| Crystal | Space group | Case | Method | Result |
|---|---|---|---|---|
| Ta9B8 | I-4m2 | - | r2SCAN, intrinsic part, bands filled at 300 K | spin Hall conductivity (r2SCAN) -1104 ħ/e S/cm; SHC for spin along the spin-current direction (r2SCAN) 54 ħ/e S/cm |
| NiCoP6(20-1) surface | C2/m, no. 12 | no spin | DFT-r2SCAN | specific surface energy 1.16 J/m² |
| Mn3LiGe2Te6 | R-3m, no. 166 | double counting: fixed, bands: r2scan, kelvin: 600 | r2SCAN+DMFT at 600 K with a fixed double counting | relative change in ρ at one-tenth of the assumed scattering rate 10 %; S²σ (paramagnetic, DMFT, T = 600 K) 4.4 μW/(cm K²); κ_el (DMFT, PM phase, T = 600 K) 3.3 W/(m K) |
| Ga2MgAs2S4 | R-3m, no. 166 | - | r2SCAN with spin-orbit coupling | signed inversion gap at the r2SCAN level (positive if normal, negative if inverted) 1.28 eV |
| AuMgAgSiTe4 | I-4, no. 82 | - | r2SCAN+rVV10 | mass density 5.92 g/cm^3; energy relative to competing phases 61 meV per atom; crystal binding energy relative to isolated atoms 3.22 eV atom⁻¹ |
| Ag2ZnSnS4 | I-4 | temperature: 300 | DFT-PBEsol | largest principal value of the PBEsol BTE lattice thermal conductivity tensor at room temperature 1.26 W/(m K); κ_l,avg (300 K, isotopically pure, BTE, PBEsol) 1.23 W/(m K); 4ph share of the total scattering rate of heat-carrying phonons in a PBEsol phonon BTE calculation at room temperature 35.9 %; MFP above which phonons contribute half of κ_L at room temperature from the Boltzmann transport equation with PBEsol 25.1 nm; κ_lat (a axis, 300 K, PBEsol BTE) 1.26 W/(m K); κ_L along b at room temperature (BTE, PBEsol) 1.26 W/(m K) |
| Ca6K2Si4O15 | P2/c, no. 13 | - | DFT-r2SCAN | phonon MFP at 50% of cumulative κ_L at room temperature from the Boltzmann transport equation with r2SCAN 18.6 nm; four-phonon contribution to the total scattering rate of heat-carrying phonons at room temperature (BTE, r2SCAN) 8.0 % |
| Fe2MnB4 | Immm, no. 71 | transition: Néel | r2SCAN linear response | Weiss constant θ from linear-response J_ij 497 K |
| ordered BaSn1.5Ge1.5(10-11) surface | P-6m2, no. 187 | - | DFT-r2SCAN | specific surface energy 0.39 J/m² |
| Ta2BaSi4O14 | Cmm2, no. 35 | - | DFT-r2SCAN | mass density 4.51 g/cm^3; energy relative to competing phases 31 meV per atom; crystal binding energy relative to isolated atoms 6.76 eV atom⁻¹ |
| Nb2MgCu4Te8 | I-4m2, no. 119 | temperature: 600, carriers: holes, doping: 19 | DFT-r2SCAN | longitudinal modulus used as AMSET input 38 GPa |
| ZnCsF3 | P63/mmc, no. 194 | - | DFT-r2SCAN | ΔE_f -2.78 eV atom⁻¹ |
| Bi8SiF6 | P1, no. 1 | - | HSEsol | ΔE_f -1.48 eV atom⁻¹ |
| NaLi3Ag2Sb2 | P-4m2 | - | r2SCAN+rVV10 | rigidity modulus 27 GPa; Young's modulus 70 GPa |
| ordered Ge0.25Si0.75(10-11) surface | R-3m, no. 166 | - | DFT-r2SCAN | specific surface energy 1.46 J/m² |
| La5Si3O13(11-20) surface | P63/m, no. 176 | - | DFT-r2SCAN | specific surface energy 0.75 J/m² |